| formula | symmetry | case | functional | energy of formation [eV/atom] |
|---|---|---|---|---|
| Te2O5 | P21, no. 4 | - | HSE06+D3 | -0.9 |
| Co2AsTe2 | P63/mmc, no. 194 | - | PBEsol | -0.3 |
| 2H-AgInO2 | - | - | r2SCAN | -1.2 |
| BaAg2GeS4 | I-42m | - | r2SCAN | -0.9 |
| V3Ga | Fm-3m | no spin | r2SCAN | -0.2 |
| Ba7Sr8TaO4(O2)14 | P1, no. 1 | - | r2SCAN | -2.1 |
| Ag16Ga7Al8SbS32 | I-4, no. 82 | - | r2SCANh | -0.8 |
| Y3HfSb5 | P63/mcm | - | r2SCAN+rVV10 | -1.0 |
| Zn12SnSi5O24 | P1, no. 1 | - | r2SCANh | -2.2 |
| CaPtBi2 | P4/nmm, no. 129 | - | r2SCAN+rVV10 | -0.6 |
| NaZr3Te6 | P-31m, no. 162 | - | optB86b-vdW | -0.9 |
| Na16Pt7GeH16F64 | C2/m | - | r2SCAN | -2.2 |